Computed values

We ran LC-ωPBE on Hf2N2Se (Immm, #71) and found that its computed minimum vertical band gap is 8.095 eV.
We ran GW (G₀W₀@HSE06) on lithium niobite (LiNbO2) (-3% strain applied along the [11-20] axis) and found that its computed minimum vertical band gap is 2.533 eV.
When Cs2SrZnBi2 (P-4m2, #115) is calculated with DFT (r2SCAN), the computed minimum vertical band gap is 0.530 eV.
We ran WC on Mg2Zn2Se3Te (R3m, #160) and found that its computed minimum vertical band gap is 0.742 eV.